{"formula": "C18H4Cl4As4S4", "sg": "P-1", "case": "-1.5% uniaxial strain parallel to [001]", "xc": "HSE06+D3(BJ)", "computed minimum direct band gap [eV]": 1.523}
{"formula": "Zr2N2O", "sg": "I4/mmm", "xc": "evGW0@r2SCAN", "computed minimum direct band gap [eV]": 3.203}
{"formula": "SnZnSe2", "sg": "P3m1", "case": "at 2 GPa", "xc": "HSE06+D3(BJ)", "computed minimum direct band gap [eV]": 0.862}
{"formula": "C2I4O2Pt2", "sg": "C2/c", "case": "at a pressure of 4 GPa", "xc": "r2SCAN+rVV10+SOC", "computed minimum direct band gap [eV]": 1.490}
{"formula": "SrSe2", "sg": "Pnnm", "xc": "CAM-B3LYP", "computed minimum direct band gap [eV]": 5.448}
{"formula": "C3H6MoN2O6", "sg": "P2_1/m", "xc": "evGW0@r2SCAN", "computed minimum direct band gap [eV]": 6.072}
{"formula": "BaLu2PdO5", "sg": "P4/mbm", "xc": "HSE06 hybrid DFT", "computed minimum direct band gap [eV]": 4.022, "median optical transition energy [eV]": 9.846}
{"formula": "AgCd2AlSe4", "sg": "Cm", "xc": "LAK", "computed minimum direct band gap [eV]": 0.967}
{"formula": "thiourea (CH4N2S)", "sg": "P4/nmm", "xc": "DFT (PBEsol)", "computed minimum direct band gap [eV]": 4.002}
{"formula": "C6H6N2OSe2", "sg": "P2_1", "case": "keeping the C6H6N2OS2 lattice", "xc": "HSE06+D3(BJ)", "computed minimum direct band gap [eV]": 1.902, "directionally averaged hole effective mass (harmonic mean) [m_e]": 1.870}
{"formula": "CaIn2S4", "sg": "I422", "xc": "MS2", "computed minimum direct band gap [eV]": 2.693, "experiment": "CaIn2S4 (Fd-3m): optical gap 2.03 eV (powder, direct, hydrothermal microspheres, UV-Vis DRS Tauc plot)"}
{"formula": "germanium carbide (GeC)", "sg": "P3m1", "case": "at a pressure of 10 GPa", "xc": "HSE06@PBE", "computed minimum direct band gap [eV]": 4.351}
{"formula": "Zn3Al3Si2TaO14", "sg": "P321", "xc": "HSE06 hybrid DFT", "computed minimum direct band gap [eV]": 5.353}
{"formula": "CsMg3ZnNAs2", "sg": "Pmm2", "xc": "HSE06 hybrid DFT", "computed minimum direct band gap [eV]": 0.784}
{"formula": "Ca2SnMg2Se5", "sg": "I4mm", "case": "keeping the Pb2SnMg2Se5 lattice", "xc": "HSE06 hybrid DFT", "computed minimum direct band gap [eV]": 0.973}
{"formula": "C2H4N2S2", "sg": "P21/c", "case": "at 4 GPa", "xc": "vdW-DF-cx", "computed minimum direct band gap [eV]": 1.998}